{"compound": "LaCuOS", "space_group": "P4/nmm", "system": "+0.5% biaxial strain in the (110) plane", "method": "PBE", "remark": "without LO-TO splitting", "highest Γ-point phonon frequency [1/cm]": 449}
{"compound": "27R-silicon carbide", "system": "+2% uniaxial strain along [1-100]", "lab value": "unstrained SiC (α, P63mc): electron mass 0.6 m_e (averaged effective mass)", "method": "GFN1-xTB (tight binding)", "electron band mass [m0]": 0.58}
{"compound": "O8RuTiW2", "space_group": "Pm, monoclinic", "system": "+1% biaxial strain in the (001) plane", "method": "PBE", "lattice parameter along the a axis [Å]": 4.881, "unit-cell edge length b [Å]": 2.884, "lattice parameter c [Å]": 9.544, "ρ_calc [g/cc]": 7.968, "mean nearest-neighbor separation [Å]": 1.938, "shortest W–neighbor distance in the first coordination shell [Å]": 1.852}
{"compound": "CaMn4O8", "space_group": "R-3m, rhombohedral", "system": "+1% biaxial strain in the (0001) plane, other dimensions held", "method": "PBEsol", "mean density of states in a window of roughly ±0.4 eV centred on E_F [states/eV per atom]": 0.410, "spin polarization ratio near the Fermi energy [%]": -96.90, "maximum local spin moment [μB]": 2.133, "E_strain [meV/atom]": 2.574, "mean biaxial stress (tension positive) [GPa]": 3.373}